Calculations on MoRe3O8 (space group P1, no. 1) with r2SCAN meta-GGA yield a volume per atom of 11 Å³ per atom.